YLuN2 (P4/mmm), (110) surface, slab thickness = 9.5 Å by DFT-LDA → electron affinity 3.40 eV
Ga2NAs (P3m1), (11-20) surface, 3.6 Å film by GGA-PBEsol → electron affinity 3.28 eV
GaSe (C2/m), two-dimensional (2D) nanosheet, N = 2 layers by HSE06@PBE → electron affinity 3.43 eV; vs lab value: GaSe (phase not stated): electron affinity 3.35 eV
ε-GaTe (P-6m2), sheet, 1 layer by PBE+D3(BJ) → electron affinity 3.79 eV
bulk Janus 3R-MoSSe, two-dimensional (2D) nanosheet, 1L by DFT-LDA (remark: doubtful) → electron affinity 4.35 eV
GaAlB2N4 (P3m1), (11-20) surface, slab thickness = 7.2 Å by HSE06@PBE → electron affinity 2.63 eV
CsRbSiBrI5 (Imm2), (010) surface, slab thickness = 11.9 Å by DFT-LDA → electron affinity 5.55 eV
ordered Si0.5Ge0.25Sn0.25 (Pmma), (100) surface, slab thickness 4.0 Å, H-passivated by DFT-LDA → electron affinity 3.69 eV
Ge2Si (I-4m2), (100) surface, 6.0 Å film, hydrogen-capped by vdW-DF2 → electron affinity 3.54 eV
Na2MgPb (P63/mmc), (10-10) surface, 4.5 Å film by HSE06+D3(BJ) → electron affinity 2.42 eV
GeCrTe3, neutral tellurium vacancy (VTe) in a sheet, supercell of 30 atoms by r²SCAN (remark: doubtful) → electron affinity 5.23 eV
TiSiC2 (P6_3mc), (11-20) surface, slab thickness = 4.8 Å by GGA-PBE → electron affinity 3.93 eV
Ga2AlAsSb2 (P3m1), (11-20) surface, slab thickness = 8.5 Å by DFT-LDA → electron affinity 4.23 eV
Bi2NbVO8 (I-4m2), (100) surface, slab thickness = 3.7 Å by GGA-PBEsol → electron affinity 4.03 eV
ZrSSe (P3m1), two-dimensional (2D) nanosheet, N = 3 layers by SCAN (remark: doubtful) → electron affinity 5.22 eV
thortveitite-type Mg2As2O7, (110) surface, slab thickness = 15.5 Å by GGA-PBE → electron affinity 4.32 eV
ordered CdSe0.5Te0.5 (P3m1), (11-20) surface, slab thickness = 6.7 Å by DFT-LDA → electron affinity 3.90 eV
BiSbTe3, neutral Bi-on-Sb antisite in a sheet, 20-atom cell by GGA-PBEsol → electron affinity 4.34 eV
MgBr2, two-dimensional (2D) nanosheet by PW91 → electron affinity 2.69 eV
BPS4 (I-4), (100) surface, slab thickness = 10.6 Å by GGA-PBEsol → electron affinity 3.34 eV
HfSSe (P3m1), two-dimensional (2D) nanosheet, N = 4 layers by DFT-LDA (remark: doubtful) → electron affinity 5.63 eV
AlInGa10Te10Se2, two-dimensional (2D) nanosheet by HSE (remark: doubtful) → electron affinity 3.66 eV
CdMgSSe (P3m1), (11-20) surface, 4.2 Å film by GGA-PBEsol → electron affinity 3.59 eV
NaBiSSe (R3m), (11-20) surface, slab thickness = 6.2 Å by revPBE → electron affinity 3.80 eV
MgO, film with its surfaces parallel to the (001) planes, thickness t ≈ 8 Å by r²SCAN+rVV10 → electron affinity 1.30 eV
ordered Sn0.5Si0.5O2 (Pmn2_1), (100) surface, slab thickness = 8.9 Å by r²SCAN → electron affinity 5.61 eV
ordered Hf0.5Zr0.5O2 (I4_1/a), (110) surface, slab thickness = 3.6 Å by HSE06@PBE → electron affinity 1.81 eV
MoTe2, tungsten replacing molybdenum (WMo) in a sheet, 1 in every 12 substituted by DFT-LDA → electron affinity 3.93 eV
ordered K0.8Na0.2Cl (C2/m), (100) surface, slab thickness = 19.1 Å by GGA-PBE → electron affinity 1.09 eV
InSb-I, (110) surface, slab thickness = 9.2 Å by r²SCAN → electron affinity 3.80 eV; vs lab value: electron affinity 4.59 eV (single crystal, (110) face, photoelectric threshold minus gap)
ordered W0.5Mo0.5O3 (Pm), two-dimensional (2D) nanosheet, 1L by r²SCAN (remark: doubtful) → electron affinity 7.11 eV
wurtzite GaP (P63mc), (10-10) surface, 10.1 Å film by WC → electron affinity 3.88 eV; vs lab value: GaP (F-43m): electron affinity 4 eV (300 K)